Calculated properties

[r2SCAN and HSE06] triclinic TiAgF₆ in P1̄, no. 2: highest longitudinal-optic (LO) polar mode frequency = 743 cm⁻¹
[r2SCAN+rVV10 and HSE06] C3H10Mn2N2Se2 in Cmc21: highest longitudinal-optic (LO) polar mode frequency = 3378 cm⁻¹
[r2SCAN+U and HSE06] monoclinic VMnLa₂O₆ in P2₁/c, no. 14: highest longitudinal-optic (LO) polar mode frequency = 673 cm⁻¹
[r2SCAN and HSE06] hexagonal GaMnGd₃S₇ in P6₃, no. 173: highest longitudinal-optic (LO) polar mode frequency = 397 cm⁻¹
[r2SCAN+U and HSE06] rhombohedral CaMnB₂O₆ in R3̄, no. 148: highest longitudinal-optic (LO) polar mode frequency = 1384 cm⁻¹
[r2SCAN meta-GGA] monoclinic lithium tetrachlorogallate in P2₁/c, no. 14: highest longitudinal-optic (LO) polar mode frequency = 417 cm⁻¹
[r2SCAN and r2SCAN+rVV10] orthorhombic Zn₅Te₄S in Imm2, no. 44: highest longitudinal-optic (LO) polar mode frequency = 313 cm⁻¹
[r2SCAN meta-GGA] MgCdO2 in R-3m: highest longitudinal-optic (LO) polar mode frequency = 599 cm⁻¹
[r2SCAN and r2SCAN+rVV10] NbSeBr3 in P2/c: highest longitudinal-optic (LO) polar mode frequency = 336 cm⁻¹
[r2SCAN and HSE06] orthorhombic GaEu₃O₆ in Cmc2₁, no. 36: highest longitudinal-optic (LO) polar mode frequency = 670 cm⁻¹
[r2SCAN and HSE06] K4IrO4 in C2/m: highest longitudinal-optic (LO) polar mode frequency = 689 cm⁻¹
[PBEsol+U] orthorhombic Cu₃Sr₂O₅ in Cmmm, no. 65: highest longitudinal-optic (LO) polar mode frequency = 628 cm⁻¹
[r2SCAN meta-GGA] monoclinic Sc₃LaS₆ in P2₁/m, no. 11: highest longitudinal-optic (LO) polar mode frequency = 392 cm⁻¹
[r2SCAN meta-GGA] rhombohedral cesium chlorate in R3m, no. 160: highest longitudinal-optic (LO) polar mode frequency = 1016 cm⁻¹
[r2SCAN meta-GGA] La2(SO4)3 in C2/c: highest longitudinal-optic (LO) polar mode frequency = 1309 cm⁻¹
[r2SCAN meta-GGA] orthorhombic BaXe₅F₂₂As₂ in Fmmm, no. 69: highest longitudinal-optic (LO) polar mode frequency = 718 cm⁻¹
[r2SCAN meta-GGA] monoclinic AgInSe₂O₈ in C2/m, no. 12: highest longitudinal-optic (LO) polar mode frequency = 960 cm⁻¹
[r2SCAN meta-GGA] Ba4AlSbO8 in Cmmm: highest longitudinal-optic (LO) polar mode frequency = 640 cm⁻¹
[r2SCAN and r2SCAN+rVV10] rock-salt barium sulphide in Fm3̄m, no. 225: highest longitudinal-optic (LO) polar mode frequency = 258 cm⁻¹; vs expt.: zone-centre LO phonon = 246 cm⁻¹
[r2SCAN+U and HSE06] Mn2(BO3)F in Pnma: highest longitudinal-optic (LO) polar mode frequency = 1390 cm⁻¹
[r2SCAN meta-GGA] Sr3ZnPdO6 in R-3c: highest longitudinal-optic (LO) polar mode frequency = 640 cm⁻¹
[PBEsol+U] orthorhombic ferric phosphate in Cmcm, no. 63: highest longitudinal-optic (LO) polar mode frequency = 1138 cm⁻¹
[r2SCAN and r2SCAN+rVV10] La3InSe6 in Cmc21: highest longitudinal-optic (LO) polar mode frequency = 238 cm⁻¹
[r2SCAN+U+rVV10 and HSE06] NiTa2F12 in P-1: highest longitudinal-optic (LO) polar mode frequency = 744 cm⁻¹
[r2SCAN and PBEsol+U] trigonal Mn₂CaP₂ in P3̄m1, no. 164: highest longitudinal-optic (LO) polar mode frequency = 346 cm⁻¹
[r2SCAN meta-GGA] chalcopyrite AlGaP₂: highest longitudinal-optic (LO) polar mode frequency = 476 cm⁻¹
[r2SCAN and r2SCAN+rVV10] monoclinic Ba₆SeS₅ in C2/m, no. 12: highest longitudinal-optic (LO) polar mode frequency = 250 cm⁻¹
[r2SCAN meta-GGA] BaSr2Y6O12 in P-6: highest longitudinal-optic (LO) polar mode frequency = 614 cm⁻¹
[r2SCAN meta-GGA] CaCO3 in P-1: highest longitudinal-optic (LO) polar mode frequency = 1622 cm⁻¹
[r2SCAN meta-GGA] rhombohedral magnesium sulphide in R3m, no. 160: highest longitudinal-optic (LO) polar mode frequency = 435 cm⁻¹; vs expt.: MgS (NaCl type, Fm-3m): zone-centre LO phonon = 430 cm⁻¹
[r2SCAN meta-GGA] trigonal Ti₂Al₂BaO₈ in P3̄, no. 147: highest longitudinal-optic (LO) polar mode frequency = 1100 cm⁻¹
[r2SCAN meta-GGA] rhombohedral aluminium sulfide in R3̄c, no. 167: highest longitudinal-optic (LO) polar mode frequency = 487 cm⁻¹